PET-OMat-S (machine-learned potential) gives a neutral vacancy on the Sb sublattice (site 6 of 6) in InAl5Sb6 [No. 6] (relative to the pure elements, supercell of 48 atoms) an energy of formation of 3.38 eV.

DFT-HSE06 gives a neutral Sb self-interstitial in Au5SiSb [No. 123] (relative to the pure elements, supercell of 28 atoms) (remark: doubtful: it includes the strain energy of another functional's geometry) an energy of formation of 2.42 eV.

DFT-PBEsol predicts that a neutral vacancy on the N sublattice in BaCuN [No. 131] (relative to the pure elements, supercell of 24 atoms) has an energy of formation of 1.80 eV.

DFT-HSE06 gives a neutral Mg vacancy (site 1 of 3) in Mg9LaY2 [C2/m] (36-atom cell, from the pure elements) (remark: doubtful: it includes the strain energy of another functional's geometry) an energy of formation of 1.53 eV.

DFT-PBEsol gives a neutral vacancy on the Mn sublattice (14-fold site) in Mn6BGe2 [No. 189] (relative to the pure elements, supercell of 27 atoms) (remark: doubtful) an energy of formation of 1.98 eV.

TM predicts that a neutral B interstitial in Au3Cu13 [Amm2] (32-atom cell, Au-rich) (remark: doubtful: it includes the strain energy of another functional's geometry) has an energy of formation of 1.51 eV.

DFT-HSE06 gives a neutral vacancy on the Ta sublattice in TaWCr2 [No. 123] (relative to the pure elements, supercell of 32 atoms) (remark: doubtful: it includes the strain energy of another functional's geometry) an energy of formation of 5.49 eV.

DFT-PBEsol predicts that a neutral Sn-on-Pt antisite (site 2 of 3) in Ba2Pt4Ga3Sn [P-4m2] (30-atom cell, from the pure elements) has an energy of formation of 0.90 eV.

DFT-HSE06 gives a neutral Co-on-Sc antisite defect in Sc3Co2In4 [No. 174] (relative to the pure elements, supercell of 27 atoms) (remark: doubtful: it includes the strain energy of another functional's geometry) an energy of formation of 1.55 eV.

BEEF-vdW gives a neutral C vacancy (next to 3 Hf and 3 Ta) in Hf3Ta4NbC8 [P2/m] (32-atom cell, from the pure elements) (remark: doubtful: it includes the strain energy of another functional's geometry) an energy of formation of 1.23 eV.

DFT-r2SCAN gives a neutral Al-on-As antisite defect (site 1 of 2) in ordered In0.4Al0.6As0.8Sb0.2 [No. 119] (relative to the pure elements, supercell of 30 atoms) an energy of formation of 3.24 eV.

DFT-HSE06 gives a neutral Pt-on-Ni antisite (site 3 of 4) in Fe6CoPtNi4 [Cm] (36-atom cell, from the pure elements) (remark: doubtful: it includes the strain energy of another functional's geometry) an energy of formation of -0.74 eV.

r2SCAN+SOC predicts that a neutral Ge-on-Pd antisite defect (site 1 of 5) in Pd12Ag3Ge [No. 123] (relative to the pure elements, supercell of 32 atoms) (remark: doubtful: it includes the strain energy of another functional's geometry) has an energy of formation of -1.10 eV.

DFT-PBEsol predicts that a neutral vacancy on the N sublattice in LaAuN [No. 129] (relative to the pure elements, supercell of 24 atoms) has an energy of formation of 0.78 eV.

DFT-PBEsol gives a neutral Au-on-Pd antisite defect (site 3 of 3) in Pd2Au3Cu [No. 12] (relative to the pure elements, supercell of 36 atoms) an energy of formation of 0.10 eV.

MACE-MPA-0 (machine-learned potential) gives a neutral Ge vacancy (site 6 of 7) in Ge7Si5 [Pm] (24-atom cell, Si-rich) an energy of formation of 2.67 eV.